DFT results

monoclinic Ca₂CrNbO₆ [P2₁/c]
functional: DFT (r2SCAN)
remark: not the ground state
largest spin moment on one atom: 2.506 μB

double perovskite Ca₂O₆OsSc(010) surface, 8.4 Å thin film
functional: r2SCAN+D3(BJ)-ATM
remark: not the ground state
largest spin moment on one atom: 1.580 μB

triclinic Cl₃HMn [P-1]
functional: DFT (r2SCAN)
remark: not the ground state
largest spin moment on one atom: 4.536 μB

sanguite (potassium trichlorocuprate(II)), (001)-oriented surface, 8.6 Å thin film
functional: DFT (r2SCAN)
remark: not the ground state
largest spin moment on one atom: 0.546 μB

monoclinic Cl₆MgMnRb [C2]
functional: MS1
largest spin moment on one atom: 3.778 μB

trigonal F₆NiSn₂(10-10) surface [P-3], 5.1 Å thin film
functional: HSE03
largest spin moment on one atom: 1.790 μB

cubic CdCu₄O₈Zn [F-43m]
functional: MN15-L
largest spin moment on one atom: 0.935 μB

monoclinic Li₃O₄Os(010) surface [C2/m], 5.8 Å thin film
functional: DFT-PBEsol
remark: not the ground state; doubtful: the cell isn't fully relaxed
largest spin moment on one atom: 1.325 μB

tetragonal CCrN₂Ti₂ [I4mm]
functional: hybrid DFT (HSE06)
remark: not the ground state
largest spin moment on one atom: 2.481 μB

orthorhombic AsGe₄O₁₅Sn₄ [Imm2]
functional: DFT-PBEsol
largest spin moment on one atom: 0.410 μB

tetragonal AsCsMn [P4/nmm], lithium substituting for manganese, substituted fraction x = 1/8
functional: SOGGA11
largest spin moment on one atom: 3.347 μB

rhombohedral Cl₆HgMnRb₂(11-20) surface [R-3], 10.9 Å thin film
functional: HSE12s
remark: not the ground state
largest spin moment on one atom: 4.612 μB

zinc silicate-II, platinum substituting for zinc, substituted fraction x = 1/8
functional: DFT (r2SCAN)
remark: doubtful: two programs disagree under PBEsol
largest spin moment on one atom: 1.411 μB

Ba2MnB2O6 [C2/m], (100) surface, 12.5 Å film
functional: r2SCAN+rVV10
remark: not the ground state
largest spin moment on one atom: 4.419 μB

rhombohedral F₂NiPd(11-20) surface [R-3m], 5.7 Å thin film
functional: hybrid DFT (HSE06)
largest spin moment on one atom: 1.774 μB

tetragonal AlFeLa₂O₆(100) surface [I4/m], 8.1 Å thin film
functional: hybrid DFT (HSE06)
remark: not the ground state; doubtful: the result may have an error that comes from the set-up or the analysis
largest spin moment on one atom: 4.117 μB